DFT results

* stannite CZTSe, under uniaxial strain of -1% in the [001] direction: PBEsol energy relative to the unstrained cell 0.309 meV/atom, uniaxial stress, positive in tension -0.409 GPa
* Hf2CN (R-3m): PBEsol density of states within about 0.2 eV of the Fermi level 0.221 states/eV per atom, mean Fermi velocity 9.106 10⁵ m/s
* Sr4HfCr3O12 (Cmmm): PBE+U volume 12.3 Å³/atom
* PtSnS4 (P2/m): PBE+D3(BJ) (remark: without LO-TO splitting) highest zone-center phonon frequency 332 cm-1